* removal of SiH₃ from gaseous Ge(SiH₃)₃ to leave Ge(SiH₃)₂: r2SCAN-D4//ωB97X-D3(BJ) (remark: not checked against measurements) BDE at 0 K 2.43 eV
* the gas-phase dissociation Ge(SiMe3)Cl3 → Ge(SiMe3)Cl2 + Cl: PBE0-D3(BJ)//ωB97X-D3(BJ) (remark: not checked against measurements) BDE at 0 K 3.86 eV
* the gas-phase dissociation AlH2(SiMe3) → AlH2 + SiMe3: B2GP-PLYP-D3(BJ)//ωB97X-D3(BJ) (remark: not checked against measurements) BDE at 0 K 2.88 eV
* gas-phase dissociation ScCl3(SMe2) → ScCl2(SMe2) + Cl: r2SCAN-D4//ωB97X-D3(BJ) (remark: not checked against measurements) BDE at 0 K 5.40 eV
* removal of NH₂ from gaseous Ir(NH₂)₂ to leave Ir(NH₂): ωB97M-V//ωB97X-D3(BJ) (remark: not checked against measurements) BDE at 0 K 3.60 eV
* gas-phase dissociation NiCl2(SMe2) → NiCl2 + Me2S: r2SCAN-D4//ωB97X-D3(BJ) (remark: not checked against measurements) BDE at 0 K 1.18 eV
* removal of PH₃ from gaseous Mo(CO)₂(PH₃) to leave Mo(CO)₂: CCSD(T)//ωB97X-D3(BJ) (remark: not checked against measurements; some of this molecule's thresholds have a large triples correction; a ground state's spin is unsure) BDE at 0 K 1.98 eV
* gas-phase dissociation SnEt2 → SnEt + C2H5: ωB97M-V//ωB97X-D3(BJ) (remark: not checked against measurements) BDE at 0 K 2.15 eV
* the gas-phase dissociation Ir(acac)(cod) → Ir(acac) + cod, acac: acetylacetonato, cod: 1,5-cyclooctadiene: B2GP-PLYP-D3(BJ)//ωB97X-D3(BJ) (remark: not checked against measurements) BDE at 0 K 5.48 eV
* gas-phase dissociation ZrCl2(NEtMe) → ZrCl(NEtMe) + Cl: ωB97M-V//ωB97X-D3(BJ) (remark: not checked against measurements; a ground state's spin is unsure) BDE at 0 K 5.45 eV
* the gas-phase dissociation SnH(NH2) → Sn(NH2) + H: B2GP-PLYP-D3(BJ)//ωB97X-D3(BJ) (remark: not checked against measurements) BDE at 0 K 2.61 eV
* the gas-phase dissociation SnH3(OiPr) → SnH2(OiPr) + H: B2GP-PLYP-D3(BJ)//ωB97X-D3(BJ) (remark: not checked against measurements) BDE at 0 K 3.04 eV
* gas-phase dissociation Ge(O)Me → GeO + CH3: CCSD(T)//ωB97X-D3(BJ) (remark: not checked against measurements) BDE at 0 K 0.45 eV
* MoH₂F + F channel of gas-phase MoH₂F₂ dissociation: ωB97M-V//ωB97X-D3(BJ) (remark: not checked against measurements; a ground state's spin is unsure) BDE at 0 K 5.37 eV
* removal of CO from gaseous Mo(CO)₂(PH₃) to leave Mo(CO)(PH₃): B2GP-PLYP-D3(BJ)//ωB97X-D3(BJ) (remark: not checked against measurements; a ground state's spin is unsure) BDE at 0 K 2.83 eV
* Co–SiH₃ bond cleavage in gas-phase Co(SiH₃): B2GP-PLYP-D3(BJ)//ωB97X-D3(BJ) (remark: not checked against measurements) BDE at 0 K 2.51 eV
* SiCl + H channel of gas-phase SiHCl dissociation: r2SCAN-D4//ωB97X-D3(BJ) (remark: not checked against measurements) BDE at 0 K 2.96 eV
* TaH₂F₂ + F channel of gas-phase TaH₂F₃ dissociation: B2GP-PLYP-D3(BJ)//ωB97X-D3(BJ) (remark: not checked against measurements) BDE at 0 K 5.80 eV
* gas-phase dissociation TiCpF → TiCp + F: B2GP-PLYP-D3(BJ)//ωB97X-D3(BJ) (remark: not checked against measurements; a ground state's spin is unsure) BDE at 0 K 6.74 eV
* the gas-phase dissociation MoCl3(NH2) → MoCl3 + NH2: PBE0-D3(BJ)//ωB97X-D3(BJ) (remark: not checked against measurements) BDE at 0 K 3.03 eV
* the gas-phase dissociation WF5(OSiMe3) → WF4(OSiMe3) + F: r2SCAN-D4//ωB97X-D3(BJ) (remark: not checked against measurements) BDE at 0 K 5.41 eV
* gas-phase dissociation CoCp(CO)(NH3) → Co(CO)(NH3) + Cp: PBE0-D3(BJ)//ωB97X-D3(BJ) (remark: not checked against measurements; the double hybrid and the other functionals disagree; a ground state's spin is unsure) BDE at 0 K 2.81 eV
* gas-phase dissociation ZnCl(OEt) → ZnCl + OEt: PBE0-D3(BJ)//ωB97X-D3(BJ) (remark: not checked against measurements; a structure keeps a stray imaginary mode) BDE at 0 K 3.28 eV
* gas-phase dissociation AlMe2(NiPr2) → AlMe2 + NiPr2: PBE0-D3(BJ)//ωB97X-D3(BJ) (remark: not checked against measurements) BDE at 0 K 3.76 eV